Simulation summary

MgZn2Ga2O6 (R3m); PBEsol; Debye temperature from elastic wave velocities 457.0 K
Ga4PAsSb2 (Pmm2); vdW-DF3-opt2; Debye temperature from elastic wave velocities 284.3 K
Au$_2$In$_2$S$_3$Se (C2); PBEsol; Debye temperature from elastic wave velocities 167.5 K
Cs$_2$BaCd$_2$O$_4$ (C2/m); PBEsol; Debye temperature from elastic wave velocities 213.5 K